According to DFT-LDA, the cesium calcium phosphide CsCaP [No. 129] has a calculated bandgap energy of 1.4 eV.
According to PBEsol+DMFT, the gold vanadium telluride Au3VTe4 [No. 215] has a largest screened d-shell local moment in the paramagnetic phase of 0.152 μB and a highest instantaneous on-site magnetic moment of the d electrons of 1.881 μB.
According to HSE06 hybrid DFT, the Mn-Co compound MnCo [No. 221] (+2.4% biaxial strain in the (110) plane) (remark: doubtful) has an average volume per atom of 14 A^3/atom.
According to DFT (PBEsol), Hf2Ti3NbN6 [P-3m1] has a lowest optical phonon frequency at Γ (imaginary shown as negative) of 84.62 cm⁻¹.